Simulation summary

* hydrogenated a-SiC containing 42 atom % H (Si<sub>40</sub>C<sub>44</sub>H<sub>60</sub> supercell), reaction Si-C + H2O → Si-OH + H-C of one molecule with one Si-C bond, at one 1.86 Å bond picked as typical, with the attacked Si bonded to 1 H and 3 C, and the leaving C to 4 Si at angles of 95°, 104° and 109° to the bond, with the molecule beside it, before it reacts: r2SCAN+rVV10 (remark: the glass is a bond-switching model) q<sub>Bader</sub>(attacked Si) 2.76 e, Bader charge on the leaving C atom -2.68 e, atoms-in-molecules (AIM) net charge of the molecule's oxygen -1.24 e, Bader charge q(H) of the transferred atom 0.61 e
* hydrogenated amorphous SiCN with 39 atomic percent hydrogen (simulated as Si<sub>36</sub>N<sub>22</sub>C<sub>28</sub>H<sub>54</sub>), reaction Si-N + NH3 → Si-NH2 + H-N of one molecule with one Si-N bond, at one 1.77 Å bond picked as typical, with the attacked Si bonded to 1 N and 3 C, and the leaving N to 3 Si at angles of 113° and 119° to the bond, with the molecule beside it, before it reacts: r2SCAN+rVV10 (remark: the glass is a bond-switching model) q<sub>Bader</sub>(attacked Si) 2.87 e, Bader charge on the leaving N atom -2.33 e, atoms-in-molecules (AIM) net charge of the molecule's nitrogen -1.18 e, Bader charge q(H) of the transferred atom 0.41 e
* porous organosilicate glass (SiCOH) with two methyl groups to three Si (modelled as Si27C18O45H54), reaction Si-O + NH3 → Si-NH2 + H-O of one molecule with one Si-O bond, at one 1.63 Å bond picked for a low product, with the attacked Si bonded to 3 O and 1 C, and the leaving O to 2 Si at an angle of 138° to the bond, in the product: r2SCAN+rVV10 (remark: the glass is a bond-switching model) q<sub>Bader</sub>(attacked Si) 3.12 e, Bader charge on the leaving O atom -1.49 e, atoms-in-molecules (AIM) net charge of the molecule's nitrogen -1.58 e, Bader charge q(H) of the transferred atom 0.65 e